{"formula": "HgZn2F6", "sg": "Pbcn", "xc": "r²SCAN+rVV10", "formation energy [eV/atom]": -2.3}
{"formula": "SrZn2Si2O7", "sg": "Cmcm, orthorhombic", "xc": "r2SCAN", "formation energy [eV/atom]": -2.7}
{"formula": "KLiNb2O6", "sg": "R3, rhombohedral", "xc": "HSE06+D3", "formation energy [eV/atom]": -2.6}
{"formula": "TlOF", "sg": "Pbcm, orthorhombic", "xc": "r²SCAN+rVV10", "formation energy [eV/atom]": -1.4}
{"formula": "TiGe3O8", "sg": "P-4m2, tetragonal", "xc": "r²SCAN+rVV10", "formation energy [eV/atom]": -2.0}
{"formula": "Mg2RhTaO6", "sg": "R3, rhombohedral", "xc": "r2SCAN", "formation energy [eV/atom]": -2.5}
{"formula": "Ac2ZrSe5", "sg": "Pnma, orthorhombic", "xc": "r2SCAN", "formation energy [eV/atom]": -2.1}
{"formula": "sinhalite (MgAlBO4)", "xc": "r2SCAN", "formation energy [eV/atom]": -3.0}